Formula & Case & Theory & Remark & ΔE of the final state (reference: passivated site alone at q = 0 and free H2) [eV] \\
\hline
a Si dangling bond (backed by three C) near the interface of SiO2 on the polar faces of 4H-SiC & 0.8 Å into the 4H-SiC from interface 1, the Si face, (0001), of 4H-SiC against SiO2, total charge 0, reaction: Si-H + H′2 → Si-H′ + HH′ & RPBE & one path at one site in one model; an end point may not be fully relaxed; the products have a lower arrangement; the same calculation in HSE06 missed its lab check & 0.41 \\
threefold-coordinated As with a dangling bond (bonded to one Al, one Ga and one In) near the interface of Al2O3 on As-terminated (001) In0.5Ga0.5As & 1.1 Å into the In0.5Ga0.5As from interface 1, the upper As-terminated (001) face of In0.5Ga0.5As against Al2O3, total charge 0, reaction: As-H + H′2 → As-H′ + HH′ & r²SCAN & one path at one site in one model; an end point may not be fully relaxed; the path dips below its end; not checked against measurements & 0.52 \\